Computed values

When Mo<sub>2</sub>CrRhN [P4/mmm, No. 123] is calculated with MACE-MPA-0 (machine-learned potential), the lowest q = 0 optical phonon frequency ν<sub>opt</sub> (minus sign if imaginary) is 56.97 cm-1.